Calculated properties

1. ZrGa$_3$ (space group I4/mmm): r²SCAN bulk modulus 110 GPa
2. MgHfPd$_2$ (space group Fm$\bar{3}$m): SevenNet-0 (machine-learned potential) bulk modulus 124 GPa
3. In2CrO6 (space group I-42m): MACE-MPA-0 (machine-learned potential) bulk modulus 130 GPa
4. BeCd$_6$Te$_7$ (space group R3): PBEsol bulk modulus 44 GPa